Calculated properties

When a two-dimensional structure of InTe (indium monotelluride) (P6_3/mmc) (layer count 3) is calculated with PBE+D3(BJ), the cleavage energy is 0.3 J/m2.
We ran MACE-MPA-0+D3(BJ) (machine-learned potential) on a sheet of InSbSeTe2 (R3m) (2 layers) and found that its cleavage energy is 0.5 J/m2.